Calculated properties

| compound | case | functional | remark | segregation energy from its most stable site in bulk Cu (negative if bound) (most stable site) [eV] |
|---|---|---|---|---|
| cobalt at a Σ5 (001) twist grain boundary in face-centered cubic copper | 1.56 at/nm² of solute | RPBE | the same calculation in r2SCAN missed its lab check; the functionals disagree on the sign | 0.07 |